Task: estimate the HSE06 result for an adatom of Sc on free-standing monolayer 2H-MoSe2 (remark: the defect holds the carrier little better than the perfect sheet does; the same atoms are lower as another defect; such values missed their lab check).
Answer: acceptor level (0/-1) above Ev 2.10 eV, acceptor level (0/-1) below Ec -0.13 eV and absolute (0/-1) transition level (vacuum level = 0) -3.62 eV

Q: What does LAK ΔSCF on r2SCAN geometries give for a Zn atom (neighbours O at 1.92, 1.93 and 2.06 Å; H at 1.65 Å; nearest metal Zn at 2.92 Å; 1.65 Å from the defect) at interstitial H (charge -1; as H on metal; nearest metals Zn at 1.6 Å, Ga at 1.8 Å, Ga at 2.6 Å, Ga at 3.2 Å and In at 3.2 Å) in amorphous phase of In-Ga-Zn-O with 1:2:1 cation stoichiometry (remark: not checked against measurements; a learned potential made the glass; usually not the lowest form at this charge; includes a lasting rearrangement of the glass; without the cell's charged background, about 0.2 eV higher per unit of positive charge)?
A: The Zn 2p XPS binding energy shift vs. the mean over Zn atoms in the defect-free film is -0.35 eV.

Task: estimate the transition-state theory on rev-vdW-DF2//r2SCAN+rVV10 result for the reaction SiH2(g) + CH3* → CH2(SiH3)* (insertion in a surface bond) at a surface Si atom on otherwise H-covered 3C-SiC(001)-2×1 (a neighbouring Si bears H, 1.52 nm² cell) (remark: not checked against measurements; a structure isn't fully relaxed).
Answer: common logarithm of the barrier-crossing frequency per free site, in s⁻¹, from the gas at 1 Torr and 1100 °C 1.5, common logarithm of the barrier-crossing frequency per free site, in s⁻¹, from the gas at 1 Torr and 1350 °C 1.7 and common logarithm of the barrier-crossing frequency per free site, in s⁻¹, from the gas at 1 Torr and 1600 °C 2.0

Task: estimate the HSE06 on r2SCAN geometries result for an O atom (bonded to 2 In and 1 Ga; to 3 In and 1 Ga without the defect; 3.09 Å from the defect) at interstitial H (charge -1; as a hydroxyl; nearest metals Ga at 2.7 Å, Zn at 2.7 Å, In at 2.8 Å, In at 3.0 Å and In at 3.2 Å) in amorphous phase of In-Ga-Zn-O with 10:1:1 cation stoichiometry (remark: such values missed their lab check; a learned potential made the glass; it may ionize in a larger cell; metals trap two of the electrons, and in HSE06 such forms are almost never as stable as charge +1; includes a lasting rearrangement of the glass).
Answer: ¹⁷O QCC (C_Q) 5.72 MHz

Q: What does r2SCAN+rVV10 give for the etch reaction LiF(s) + CH3COOH(g) → Li(CH3COO)(g) + HF(g) of crystalline LiF (Fm-3m)?
A: The overall energy of reaction per atom etched is 2.63 eV.

Task: estimate the r2SCAN result for one Sb atom incorporated in the a-SiC:H network with 42% H (q = 0 e, averaged over the simulation cells) (remark: not checked against measurements; the glass is a bond-switching model; a lower path may be missing).
Answer: overall barrier to travel 10 Å from the most stable position 3.04 eV

Q: What does HSE06 give for an O vacancy near the interface of monoclinic HfO2(001) on amorphous SiO2 (a-SiO2 side of interface 1, d = 6.2 Å) (remark: one site in one model; includes a wider rearrangement of the stack; this method missed its lab check)?
A: The thermodynamic transition level ε(+2/0) referenced to the valence band maximum of monoclinic HfO2 is 3.73 eV.

Task: estimate the optB88-vdW//rev-vdW-DF2 result for the reaction SiHI3* → SiHI2* + I* on Si-terminated HfSi(210) (axes b < c < a) (remark: the same calculation in rev-vdW-DF2 missed its lab check; an adsorbate has partly split; it probably has a faster way to split; further bonds break past the saddle).
Answer: activation barrier relative to the adsorbed reactant 0.03 eV

Task: estimate the r2SCAN+rVV10 result for the band of the C-H stretch of CH2 bonded to C and N (mixed with the symmetric C-H stretch of CH3 bonded to N; the lower in wavenumber of 2 such; one mode per cell) at the reacting site after the step O-H* + Hf(NEtMe)4 → O-Hf(NEtMe)3* + HNEtMe on Ge(100)-2×1 saturated with one OH and one H per dimer (OH groups aligned on one side of the row) (slab model with a cell area of 1.3 nm²) (remark: not checked against measurements; the product may have lower forms).
Answer: infrared band strength per cell for out-of-plane polarisation 6.0 km/mol

Task: estimate the ωB97M-V/SMD//B3LYP-D4 result for the first saddle point on the aqueous pathway for Si-Si bond cleavage in Si(SiH3)F2-SiH3 (Si cluster model) by F⁻ (6 further explicit waters, etchant at 1 mol/L, associative path; at this point: Si-F forms and Si-O forms).
Answer: Si-Si Wiberg bond order (bond to the leaving group) 0.89, partial charge on the central Si from IAO population analysis 1.19 e and q_IAO(leaving Si) 0.28 e

Q: What does HSE06 give for Sn on Ga's site next to interstitial F in wurtzite GaN (P63mc) (charge +1, spin 1/2, about C1 symmetry, nucleus: Ga with 4 N at 1.92 to 1.97 Å, 1.94 Å from the atom with the most spin)?
A: The ⁶⁹Ga nuclear quadrupole coupling eQV_zz/h is -16.3 MHz, the EFG asymmetry parameter η is 0.76, the spin density integrated over the atom's Voronoi cell is -0.007 electrons, the Ns↑ − Ns↓ in the atom's PAW sphere is -0.004 electrons, the l = 1 component of the spin population in the atom's PAW sphere is -0.010 electrons and the d contribution to the site's PAW-sphere spin magnetisation is 0.004 electrons.

Task: estimate the r2SCAN+rVV10 result for the band of the antisymmetric Ti-Cl stretch of Cl bonded to Rh and Ti (one mode per cell) at the reacting site after the step TiCl4 → TiCl3* + Cl* on uncovered (111) face of rhodium (slab model with a cell area of 1.0 nm²) (remark: not checked against measurements; the product may have lower forms).
Answer: infrared band strength per cell for out-of-plane polarisation 0.6 km/mol

Task: estimate the HSE06 ΔSCF on r2SCAN geometries result for a Ga atom (with a share of the trapped electrons; neighbours O at 1.91, 1.93 and 1.94 Å; nearest metal Ga at 2.52 Å; 1.52 Å from the defect) at an O vacancy (charge 0; the missing O was bonded to 2 Ga and 1 Zn; nearest metals Ga at 1.5 Å, Ga at 1.6 Å, Zn at 2.7 Å, Ga at 3.0 Å and Ga at 3.5 Å) in amorphous In-Ga-Zn oxide (In:Ga:Zn = 1:4:1) (remark: not checked against measurements; a learned potential made the glass).
Answer: Ga 2p XPS binding energy shift vs. the mean over Ga atoms in the defect-free film -0.08 eV

Task: estimate the PBE0-D3(BJ)//ωB97X-D3(BJ) result for the gas-phase dissociative electron attachment e⁻ + AsMe2(NiPr2) → AsMe2⁻ + NiPr2 (remark: not checked against measurements).
Answer: 0 K thermochemical limit for the reaction 1.67 eV

Task: estimate the HSE06 result for the tungsten interstitial in InAlP2 (P-4m2) (remark: a lower state may be missing; this method missed its lab check).
Answer: q_min (lowest stable charge state) 0.00 e

Q: What does harmonic transition-state theory on rev-vdW-DF2 give for the surface reaction CH3CH(CH3)OH_ads → CH3CH(CH3)O_ads + H_ads on Ru(0001) with 9.8 × 10¹⁴ cm⁻² of preadsorbed CO (periodic surface cell of 1.02 square nanometres) (remark: this method missed its lab check on clean surfaces' barriers; the barrier may be too high, as the path starts above the reactants' lowest state; may be too fast, as any rise to the separated fragments isn't counted)?
A: The log10 of the forward rate constant in s⁻¹ at 200 °C is 3.8, the log10 of the forward rate constant in s⁻¹ at 300 °C is 5.3 and the log10 of the forward rate constant in s⁻¹ at 400 °C is 6.4.

Task: estimate the PBEsol result for the band of the symmetric Mo-O stretch of O bonded to Ir and Mo (one mode per cell) at the reacting site after the step MoO2Cl2 → MoO2Cl* + Cl* on uncovered (111) face of iridium (slab model with a cell area of 1.0 nm²) (remark: such values missed their lab check in r2SCAN+rVV10; the product may have lower forms).
Answer: ω_harm 797 1/cm

Task: estimate the LDA result for rock-salt ZnO doped with 41.7 at.% Ca (cation basis) (0 GPa, Zn28Ca20O48 quasirandom supercell, single configuration) (remark: not checked against measurements).
Answer: a lattice parameter 4.444 Å

Task: estimate the HSE06 on r2SCAN geometries result for a Zn atom (bonded to 3 O at 1.89 to 1.96 Å) in amorphous phase of In-Ga-Zn-O with 3:1:1 cation stoichiometry (pristine structure from quench run 8) (remark: such values missed their lab check; a learned potential made the glass).
Answer: nuclear quadrupole coupling constant C_Q of ⁶⁷Zn 49.1 MHz

Task: estimate the PBE0-D3(BJ)/SMD//B3LYP-D4 with no outer waters result for the aqueous conversion of [Mn(C2H3O2)(OH)(H2O)4] (distorted octahedral, sextet, ligand bound by 1 carboxyl O) to [Mn(C2H3O2)(OH)(H2O)3] (octahedral, sextet, ligand bound by 2 carboxyl O) (balanced by liquid water; ligand, in any protonation state: acetate) (remark: not checked against measurements).
Answer: standard Gibbs energy difference (products − reactants) at 25 °C -11.7 kJ/mol

Q: What does r2SCAN+rVV10//rev-vdW-DF2 give for the surface reaction H2O_ads → OH_ads + H_ads on Mo(321) with 3.6 × 10¹⁴ cm⁻² of preadsorbed N(CH3)2 (periodic surface cell of 1.11 square nanometres) (remark: the same calculation in rev-vdW-DF2 missed its lab check on clean surfaces' barriers; any barrier to entering the layer is left out)?
A: The transition-state energy relative to the gas-phase reactant is -0.31 eV.

Task: estimate the transition-state theory with Eckart tunneling on PW6B95-D3(BJ)//ωB97X-D3(BJ) result for the gas-phase ligand exchange SiBr4 + SiH(CH3)3 → SiHBr3 + SiBr(CH3)3 (remark: not checked against measurements).
Answer: log10 rate constant (cm3 molecule-1 s-1, 100 °C, high-P limit) -35.3, log10 rate constant (cm3 molecule-1 s-1, 200 °C, high-P limit) -30.9, log10 rate constant (cm3 molecule-1 s-1, 300 °C, high-P limit) -28.0 and log10 rate constant (cm3 molecule-1 s-1, 400 °C, high-P limit) -26.0

Q: What does r2SCAN ΔSCF on r2SCAN+rVV10 geometries give for a surface O atom (bonded to 3 Zr, and to Ga of the adsorbate; 0.6 Å below the adsorbate-free surface's top heavy atom) beside intact adsorbed GaMe3 on pristine monoclinic ZrO2(-111) (surface coverage 0.75 nm⁻²) (remark: its lab check passed, but had no case like this)?
A: The BE(O 1s) relative to E_vac of the surface prior to adsorption (single-line experimental calibration) is 535.26 eV, the O 1s CLS relative to the substrate component is 0.12 eV, the initial-state part of BE(O 1s) − BE(substrate O 1s) is 0.01 eV and the final-state (screening) contribution to the O 1s binding energy shift from the substrate line is 0.11 eV.

Task: estimate the ωB97X-D3(BJ) result for the transition state of the gas-phase abstraction Ta(N(CH3)2)5 + H → Ta(CH3NCH2)(N(CH3)2)4 + H2 (doublet path).
Answer: absolute frequency of the imaginary mode 1047 1/cm, net charge of the first reactant fragment from Hirshfeld population analysis 0.07 e and sum of atomic spin populations over the first reactant 0.47

Task: estimate the rev-vdW-DF2 result for the reaction Si2H6* → 2 SiH3* on Ru/Si-terminated CsCl-type RuSi(110) precovered with 14.4 Si per nm² (0.97 nm² cell) (remark: this method missed its lab check on clean surfaces' barriers; the surface itself rearranges; it binds differently on the clean surface).
Answer: difference in gas-referenced transition-state energy between the covered and clean surfaces (covered − clean) 2.68 eV

Task: estimate the RPBE on rescaled r2SCAN geometries result for the bound F–vacancy pair, with the vacancy on the Si site, in Ti5Si3 (P6_3/mcm) (remark: not checked against measurements).
Answer: log10 of the vacancy-to-host-atom ratio at which half of the fluorine is trapped at 100 °C -4.6, log10 of the vacancy-to-host-atom ratio at which half of the fluorine is trapped at 400 °C -3.0 and log10 of the vacancy-to-host-atom ratio at which half of the fluorine is trapped at 800 °C -2.3

Task: estimate the G0W0 from r2SCAN + r2SCAN relaxation energies result for S on O's site in Pb2ZrTiO6 (R3m) (on the 9b site with 1 Ti + 1 Zr neighbours at a mean 2.05 Å) (remark: an unsure finite-size correction; the host's gap is unsure; not converged with the cell's size; not checked against measurements).
Answer: transition level (+6/0) above Ev 1.24 eV

Q: What does r2SCAN give for an O atom (bonded to 1 In and 3 Zn; 1.97 Å from the defect) at interstitial H (charge +1; as a hydroxyl; nearest metals Zn at 2.4 Å, In at 2.5 Å, In at 2.6 Å, In at 2.7 Å and Zn at 2.8 Å) in amorphous In-Zn-O with In:Zn = 2:1 (remark: such values missed their lab check; a learned potential made the glass)?
A: The ¹⁷O QCC (C_Q) is -2.16 MHz and the EFG asymmetry parameter η is 0.83.

Q: What does B3LYP-D4/C-PCM with no outer waters give for the aqueous [Sn(C2H3O2)2(H2O)2] complex (distorted seesaw, singlet, ligand bound by 2 carboxyl O; ligand, in any protonation state: acetate)?
A: The O–H bond length of the H with the most positive partial charge is 0.971 Å, the vibrational zero-point energy is 389.0 kJ/mol and the Sn coordination number is 4.

Task: estimate the r2SCAN result for vacant O site near the boundary between non-crystalline La2O3 and non-crystalline HfO2 (2.3 Å into the amorphous HfO2 from interface 1, total charge +1, reaction: H in the O vacancy → the vacancy + H on a nearby anion) (remark: one path at one site in one model; not checked against measurements).
Answer: forward energy barrier 3.53 eV, backward barrier 0.18 eV and energy of the final state relative to the initial state 3.36 eV

Q: What does G0W0@ωB97X-D3(BJ)//ωB97X-D3(BJ) give for gaseous SnMe2(OMe)2 (name: dimethoxodimethyltin) (remark: not checked against measurements)?
A: The ionisation energy of occupied level 2, counted from the highest, degenerate levels grouped is 10.3 eV, the ionisation energy of occupied level 3, counted from the highest, degenerate levels grouped is 10.9 eV, the ionisation energy of occupied level 4, counted from the highest, degenerate levels grouped is 11.2 eV, the ionisation energy of occupied level 5, counted from the highest, degenerate levels grouped is 13.0 eV, the ionisation energy of occupied level 6, counted from the highest, degenerate levels grouped is 14.3 eV and the ionisation energy of occupied level 7, counted from the highest, degenerate levels grouped is 14.5 eV.

Task: estimate the PBEsol result for the band of the umbrella of CH3 bonded to Zn (one mode per cell) at the reacting site after the step Zn(CH3)2(g) + H* → ZnCH3* + CH4(g) (at a surface P atom; with one H on each dimer) on H-covered (2×2)-In0.5Ga0.5P(001) (slab model with a cell area of 1.3 nm²) (remark: not checked against measurements; the product may have lower forms; rough, from few k-points).
Answer: in-plane IR intensity per cell (x + y) 1.4 km/mol